| formula | symmetry | theory | volume per atom [Å3/atom] |
|---|---|---|---|
| tetragonal LuZrCdTl₅ | #123 | r²SCAN | 24 |
| orthorhombic Sn₂GeTeSe₂ | #62 | r²SCAN+rVV10 | 28 |
| cubic Cs₅AgSi₃Te₉ | #198 | r²SCAN+rVV10 | 43 |
| orthorhombic CsKMgCl₄ | #62 | r²SCAN | 38 |
| monoclinic ZnSb₂ | #14 | r²SCAN+rVV10 | 31 |
| orthorhombic Ta₃GaAl | #65 | r²SCAN+rVV10 | 16 |
| Ca2NiTiO5 | P21/m | r²SCAN+rVV10 | 12 |
| NaBa2C6S2 | P-3m1 | PBEsol | 18 |
| V6IrSi | P-4m2 | r²SCAN | 13 |
| monoclinic CaBiMgSbO₆ | #4 | HSE06 | 12 |
| La3ZnN2 | P63/mmc | r²SCAN | 22 |
| cubic PtAsP | #198 | r²SCAN+rVV10 | 17 |
| orthorhombic GaSeCl | #31 | HSE06+D3 | 25 |
| triclinic HfTiNb₂O₆N₂ | #2 | r²SCAN | 11 |
| rhombohedral K₃Sn(B₁₂Br₁₂)Br₃ | #146 | r²SCAN | 28 |
| trigonal B₂P₂O₇F₂ | #147 | r²SCAN | 11 |